Calculated properties

crystal & space group & case & method & remark & ΔE$_{sub}$ [eV] \\
\hline
Cd$_{2}$Sn$_{2}$GeO$_{8}$ & P$\bar{1}$ & $\mathrm{Sb_{Sn}}$ defect, 1-in-4 replacement & SCAN & doubtful: it includes the strain energy of another functional's geometry & 1.68 \\
La$_{2}$NP & R$\bar{3}$m & $\mathrm{C_{N}}$ defect, biaxial ε$_{∥}$ = +1% in (0001) ({111} in cubic indices), 1/7 substitution & r2SCAN meta-GGA & - & 3.36 \\
YSc$_{2}$InN$_{4}$ & P4/mmm & $\mathrm{O_{N}}$ defect (next to 2 In and 4 Sc), 1-in-16 replacement & SevenNet-l3i5 (machine-learned potential) & - & -2.99 \\
GeSi6 & Cm & C substituting for Ge (site 2 of 2), 1 in 6 & DFT (PBEsol) & doubtful: it includes the strain energy of another functional's geometry & 1.04 \\
NaCl-type silver chloride & - & $\mathrm{Cd_{Ag}}$ defect, 1-in-16 replacement & optB88-vdW & doubtful: it includes the strain energy of another functional's geometry & -0.01 \\
WSeS & P3m1 & Ta substituting for W (next to 6 S), 1 in 12 & DFT-LDA & doubtful: it includes the strain energy of another functional's geometry & -0.93 \\
WMoGe2Si2 & Cmmm & Ga substituting for Ge, 1 in 12 & r2SCAN meta-GGA & - & -0.24 \\
B$_{3}$BiAsSb & P3m1 & $\mathrm{Se_{As}}$ defect, 1-in-4 replacement & revPBE & doubtful: it includes the strain energy of another functional's geometry & 1.41 \\
Cu$_{4}$InGa$_{3}$O$_{8}$ & P2/m & $\mathrm{Sn_{Ga}}$ defect (site 1 of 3), 1-in-6 replacement & rev-vdW-DF2 & doubtful: it includes the strain energy of another functional's geometry & 2.16 \\
GeSb2Se4 & R3m & Ga substituting for Ge, 1 in 4 & r2SCAN meta-GGA & doubtful: it includes the strain energy of another functional's geometry & -0.27 \\
monoclinic calcium carbide-II & - & $\mathrm{P_{C}}$ defect, 1-in-16 replacement & PW91 & - & 0.82 \\
Mg$_{2}$GeSiN$_{4}$ & Pc & $\mathrm{C_{N}}$ defect (site 2 of 4), 1-in-16 replacement & MACE-MPA-0 (machine-learned potential) & - & 2.99 \\
CoNiSi$_{2}$ & Pmc2$_{1}$ & $\mathrm{As_{Si}}$ defect (next to 4 Co, 2 Ni and 2 Si), 1-in-16 replacement & MACE-MPA-0 (machine-learned potential) & - & 0.63 \\
In$_{2}$MnFeO$_{6}$ & P$\bar{6}$m2 & $\mathrm{Sn_{In}}$ defect, 1-in-6 replacement & r2SCAN meta-GGA & not the ground state; doubtful: it includes the strain energy of another functional's geometry & 0.65 \\
vanadium dioxide(R) & - & $\mathrm{Cr_{V}}$ defect, 1-in-8 replacement & DFT-LDA & - & 1.40 \\
In2Ga3As5 & Cm & Cd substituting for In (site 2 of 2), 1 in 6 & DFT (PBEsol) & - & 0.66 \\